Simulation summary

With r2SCAN+rVV10, we obtain for Rb2MnTe2 in Ibam a frequency-pressure slope of the highest phonon mode of 8.4 cm-1/GPa, a mode gamma of the highest-energy phonon of 0.84, a lowest mode gamma of vibrations at 50 cm-1 or higher of -0.2 and a bulk modulus (K) of 19 GPa.
With r²SCAN, we obtain for CuAu-ordered copper indium disulfide in P4̄m2 a frequency-pressure slope of the highest phonon mode of 6.2 cm-1/GPa, a mode gamma of the highest-energy phonon of 1.50, a lowest mode gamma of vibrations at 50 cm-1 or higher of -1.2 and a bulk modulus (K) of 74 GPa. Experimentally, CuInS2 (chalcopyrite, I-42d) has a bulk modulus of 71.1 GPa.
With r²SCAN, we obtain for lanthanum aluminum germanide in I4₁md a frequency-pressure slope of the highest phonon mode of 6.4 cm-1/GPa, a mode gamma of the highest-energy phonon of 1.34, a lowest mode gamma of vibrations at 50 cm-1 or higher of 1.32 and a bulk modulus (K) of 74 GPa.
With r²SCAN, we obtain for Tm2Ti2O7 in Fd-3m a frequency-pressure slope of the highest phonon mode of 4.6 cm-1/GPa, a mode gamma of the highest-energy phonon of 1.22, a lowest mode gamma of vibrations at 50 cm-1 or higher of 0.0 and a bulk modulus (K) of 212 GPa.
Calculations on γ-YPS with r²SCAN yield a frequency-pressure slope of the highest phonon mode of 4.5 cm-1/GPa, a mode gamma of the highest-energy phonon of 0.57, a lowest mode gamma of vibrations at 50 cm-1 or higher of -2.7 and a bulk modulus (K) of 142 GPa. Experiment gives it a bulk modulus of 112 GPa (γ, ceramic).
With r²SCAN, we obtain for Zn₂V₃N in P4₁32 a frequency-pressure slope of the highest phonon mode of 5.2 cm-1/GPa, a mode gamma of the highest-energy phonon of 1.75, a lowest mode gamma of vibrations at 50 cm-1 or higher of 1.19 and a bulk modulus (K) of 209 GPa.
With r²SCAN, we obtain for Pb₃Gd₅ in P6₃/mcm a frequency-pressure slope of the highest phonon mode of 3.9 cm-1/GPa, a mode gamma of the highest-energy phonon of 1.50, a lowest mode gamma of vibrations at 50 cm-1 or higher of 0.8 and a bulk modulus (K) of 56 GPa.
Calculations on Al₁₃Ba₇ in P3̄m1 with r²SCAN (remark: In frozen waves, with the same functional and other k-points, the mode nearest to the one at 6i cm⁻¹ lies at 21i, so that frequency is doubtful) yield a frequency-pressure slope of the highest phonon mode of 10.0 cm-1/GPa, a mode gamma of the highest-energy phonon of 1.26, a lowest mode gamma of vibrations at 50 cm-1 or higher of 0.8 and a bulk modulus (K) of 39 GPa.
Calculations on FeB₄O₇ in P2₁/m with r2SCAN+U yield a frequency-pressure slope of the highest phonon mode of 3.9 cm-1/GPa, a mode gamma of the highest-energy phonon of 0.75, a lowest mode gamma of vibrations at 50 cm-1 or higher of -2.8 and a bulk modulus (K) of 228 GPa.
Calculations on Gd₆Cs₂N₂Te₇ in C2/m with r2SCAN+rVV10 yield a frequency-pressure slope of the highest phonon mode of 3.8 cm-1/GPa, a mode gamma of the highest-energy phonon of 0.24, a lowest mode gamma of vibrations at 50 cm-1 or higher of 0.23 and a bulk modulus (K) of 34 GPa.
Calculations on Cu₂YLa₃O₈ in P4mm with r²SCAN (remark: In frozen waves, with the same functional and other k-points, the mode nearest to the one at 565 cm⁻¹ lies at 534, so that frequency is doubtful) yield a frequency-pressure slope of the highest phonon mode of 3.3 cm-1/GPa, a mode gamma of the highest-energy phonon of 0.84, a lowest mode gamma of vibrations at 50 cm-1 or higher of 0.6 and a bulk modulus (K) of 142 GPa.
With r²SCAN, we obtain for ZrIn2 in I41/amd a frequency-pressure slope of the highest phonon mode of 3.8 cm-1/GPa, a mode gamma of the highest-energy phonon of 1.76, a lowest mode gamma of vibrations at 50 cm-1 or higher of 1.5 and a bulk modulus (K) of 90 GPa.